Task: estimate the r2SCAN result for a (11-20) slab of Nb3VC2 (P3m1, no. 156) (6.2 Å slab).
Answer: specific surface energy 3.2 J m-2

Q: What does PBE give for a (11-20) slab of TiNiSi4 (R-3m, no. 166) (9.1 Å slab) (remark: doubtful: it includes the strain energy of another functional's geometry)?
A: The specific surface energy is 1.4 J m-2.

Q: What does PBEsol give for a (100) slab of SnSb (Pmna, no. 53) (9.0 Å slab)?
A: The specific surface energy is 0.4 J m-2.

Q: What does PBEsol give for a (001) slab of ZnTa2O6 (C2, no. 5) (17.5 Å slab)?
A: The specific surface energy is 1.4 J m-2.

Q: What does r2SCAN give for a (0001) slab of alpha-quartz GeO2 (P3221, no. 154) (7.6 Å slab)?
A: The specific surface energy is 1.0 J m-2.

Task: estimate the r2SCAN+SOC result for the (001) surface of HfTiN2 (Pmmn) (12.5 Å film) (remark: doubtful: it includes the strain energy of another functional's geometry).
Answer: specific surface energy 3.0 J m-2

Task: estimate the PET-OMAD-S (machine-learned potential) result for a (110) slab of MoB (I41/amd, no. 141) (5.5 Å slab).
Answer: specific surface energy 3.0 J m-2

Task: estimate the r2SCAN result for a (11-20) slab of HfSiC2 (R3m, no. 160) (9.9 Å slab).
Answer: specific surface energy 1.5 J m-2

Task: estimate the PET-OMat-S (machine-learned potential) result for a (10-11) slab of Ni2Cu3 (R-3m, no. 166) (8.7 Å slab).
Answer: specific surface energy 2.0 J m-2

Task: estimate the PBEsol result for the (110) surface of ZrTiN2 (P4/mmm) (6.7 Å film) (remark: doubtful: it includes the strain energy of another functional's geometry).
Answer: specific surface energy 1.5 J m-2

Q: What does SevenNet-l3i5 (machine-learned potential) give for the (100) surface of Ga3Al2P4As (Imm2) (7.9 Å film)?
A: The specific surface energy is 0.8 J m-2.

Q: What does PBE give for a (010) slab of TiGeO4 (Cmmm, no. 65) (16.3 Å slab)?
A: The specific surface energy is 0.8 J m-2.

Task: estimate the MACE-MPA-0 (machine-learned potential) result for a (010) slab of Ti2CoPtSi2 (P21/m, no. 11) (7.4 Å slab).
Answer: specific surface energy 2.4 J m-2

Task: estimate the PBEsol result for a (001) slab of Ir2SbAsS2 (P21, no. 4) (17.7 Å slab).
Answer: specific surface energy 1.4 J m-2

Q: What does PBEsol give for a (010) slab of Ta2CSe (Imm2, no. 44) (8.1 Å slab)?
A: The specific surface energy is 2.3 J m-2.

Q: What does PBE give for a (11-20) slab of ordered ZnS0.5Se0.5 (P3m1, no. 156) (5.9 Å slab)?
A: The specific surface energy is 0.3 J m-2.

Q: What does PBE give for the (100) surface of Mo2AsP (Pmn21) (6.6 Å film)?
A: The specific surface energy is 1.7 J m-2.

Task: estimate the PBE result for the (111) surface of CoAl3 (Pm-3m) (10.9 Å film) (remark: doubtful: it includes the strain energy of another functional's geometry).
Answer: specific surface energy 0.8 J m-2

Q: What does PBEsol give for the (010) surface of CuSe2 (Pnnm) (12.5 Å film) (remark: doubtful: it includes the strain energy of another functional's geometry)?
A: The specific surface energy is 0.4 J m-2.

Task: estimate the PBEsol result for a (010) slab of ordered AlP0.2As0.6Sb0.2 (Imm2, no. 44) (6.1 Å slab) (remark: doubtful: it includes the strain energy of another functional's geometry).
Answer: specific surface energy 0.8 J m-2

Task: estimate the MACE-MPA-0 (machine-learned potential) result for the (11-20) surface of RbGdSe2 (R-3m) (4.2 Å film).
Answer: specific surface energy 0.4 J m-2

Q: What does PBE give for the (0001) surface of GaP (R-3m) (6.4 Å film)?
A: The specific surface energy is 0.7 J m-2.
In experiments on GaP (zinc-blende, F-43m), the surface energy is 1.9 J/m² ((110) face).

Task: estimate the r2SCAN+D4 result for the (11-20) surface of In2PAs (R3m) (8.5 Å film) (remark: doubtful: it includes the strain energy of another functional's geometry).
Answer: specific surface energy 0.7 J m-2

Q: What does r2SCAN give for the (11-20) surface of Ga3PAsSb (P3m1) (6.1 Å film) (remark: doubtful: it includes the strain energy of another functional's geometry)?
A: The specific surface energy is 0.7 J m-2.